With PBEsol, we obtain for Si: silicon with 2 Si and 1 Sn added, structure f75da2 a ΔE vs. initial structure of -0.17 eV.